PBEsol+DMFT predicts that tetragonal Cu$_{4}$Fe$_{2}$GaIn (P4/mmm) has a largest lasting moment of a d shell in the paramagnet of 2.191 μB and a largest instantaneous moment of a d shell of 2.462 μB.